With HISS + transition-state theory with r²SCAN prefactors, we obtain for interstitial H in amorphous In-Ga-Zn oxide (In:Ga:Zn = 2:2:1) (168-atom sample no. 2) (remark: a learned potential made the glass; the activation energy is too high, to judge by measurements) a log10 D0 (cm²/s), q = +1, 100–400 °C of -0.3. Calculations on an O vacancy in amorphous Ga-Zn oxide (Ga:Zn = 1:2) (156-atom sample no. 7) with r²SCAN + transition-state theory (remark: a learned potential made the glass; not checked against measurements; corrected for the glass's own relaxation) yield a log10 D0 (cm²/s), q = +2, 100–400 °C of -0.8. With HISS + transition-state theory with r²SCAN prefactors, we obtain for oxygen vacancy in 2:1:1 amorphous In-Ga-Zn oxide (In:Ga:Zn cation ratio) (171-atom supercell, sample 3) (remark: a learned potential made the glass; not checked against measurements) a log10 D0 (cm²/s), q = +2, 100–400 °C of 0.3.